SrSbS2F [P-1] / r2SCAN+rVV10 / C44: 13.0 GPa / C55: 16.6 GPa / C66: 20.2 GPa / C14: -0.4 GPa / C15: 1.4 GPa / C16: 0.0 GPa